YPdZnSi₂ (I4̄m2) by DFT (r2SCAN) => avg. Bader charge (Y) 1.70 e, avg. Bader charge (Pd) -0.93 e, avg. Bader charge (Zn) 0.16 e, avg. Bader charge (Si) -0.47 e
BaRu₂B₂ (I4/mmm) by DFT (r2SCAN) => avg. Bader charge (Ba) 1.32 e, avg. Bader charge (Ru) -0.33 e, avg. Bader charge (B) -0.33 e